Simulation summary

crystal, symmetry, system, functional, result
bromoform (CHBr3), P63, at 8 GPa, HSE06+BSE, EB of the lowest-lying direct exciton 0.714 eV; refractive index at 589 nm including excitonic effects 2.325
MoCoSi, P4/nmm, -, r²SCAN-L, formation energy -0.3 eV/atom
CsGaSe₂, C2/c, -, SOGGA, volume per atom 33 A^3/atom
Ge₃Bi₂Te₆, R3m, at 6 GPa, DFT-HSE06, density of states N(E) averaged over approximately EF ± 0.4 eV 0.189 states/eV per atom
MoNi₇, P6̄m2, -, MS-B86bl, density of states N(E) averaged over approximately EF ± 0.2 eV 1.135 states/eV per atom
TiZr2Ru4Ge2Si2, Immm, -, BLYP, calculated energy gap 0.0 eV
stannite-type CuMn₂InSe₄, I4̄2m, -, DFT-r2SCAN, effective mass of electrons 0.23 m₀
IrAlO₄, I4₁md, uniaxial strain ε = +1% along [110], DFT-PBEsol, volume per atom 10 A^3/atom